At the r2SCAN+SOC level, Mg2NbPb (C2/m) shows a volume of 20 Å³/atom.